DFT results

Formula  Space group  Case  Theory  Result  experiment
rhombohedral Bi$_{3}$InSe$_{6}$  R3m, No. 160  (10-17) slab  r2SCAN+rVV10  E$_{surf}$ 0.48 J/m2  -
monoclinic HfGe$_{2}$O$_{6}$  C2/c, No. 15  -  r²SCAN  D$_{calc}$ 5.52 g/cc; energy relative to the most stable decomposition products 72 meV per atom; cohesive energy (E$_{coh}$) 5.87 eV atom⁻¹  -
orthorhombic Hf$_{3}$Zn$_{5}$  Cmcm, No. 63  (1 1 1) slab  r²SCAN  E$_{surf}$ 1.76 J/m2  -
RbFeTi3O8  Cm  -  r2SCAN+U  theoretical lowest direct bandgap 2.73 eV  -
Rb3AuSn4  Pmmn  -  HSE  theoretical E$_{gap}$ 0.97 eV  -
CsVO3  Pbcm  -  HSE  enthalpy of formation -2.43 eV atom⁻¹  -
triclinic Fe$_{15}$O$_{16}$  P1, No. 1  -  r2SCAN+U  D$_{calc}$ 5.50 g/cc; energy relative to the most stable decomposition products 59 meV per atom  -
SrB2Se4  I422  -  derived from G0W0@r2SCAN  theoretical E$_{g}$^dir (G0W0, no excitonic effects) 3.41 eV  -
Tm2Ni3In5  Cmc21  (151) surface, no spin  r²SCAN  E$_{surf}$ 1.21 J/m2  -
hexagonal Ge2Sb2Te5  P-3m1  -  r2SCAN+rVV10  theoretical E$_{gap}$ 0.00 eV  optical gap = 0.5 eV (hexagonal)
orthorhombic Ca$_{4}$N$_{2}$S  Cmcm, No. 63  -  GW (G0W0@HSE06)  theoretical E$_{gap}$ 2.34 eV  -
orthorhombic Ba$_{3}$FeSbO$_{7}$  Cmcm, No. 63  (0 1 0) slab  r2SCAN+U  VBM depth below vacuum 3.26 eV  -